DFT results

## MgRh2Al [#123]
HSE06 hybrid DFT results
ΔEf: -1.07 eV/atom

## Li4SSe [#123]
MS2 results
ΔEf: -1.39 eV/atom

## In4SbAs3 [Pm-3m]
SCAN+rVV10 results
ΔEf: -0.04 eV/atom

## NiV2Te4 [#12]
r2SCAN meta-GGA results
ΔEf: -0.28 eV/atom